Calculated properties

With PBEsol on r2SCAN geometries, we obtain for Ta substituted at the Ru position in non-crystalline Ru70Ta30 (mean across local environments, one per site) (remark: not checked against measurements; a learned potential made the glass; only 1 site gave a value; sites were chosen for an easy hop of the host's atom) a binding energy with an adjacent ruthenium vacancy, positive when binding is favorable of 0.18 eV and an Em into a neighbouring V_Ru of 0.36 eV.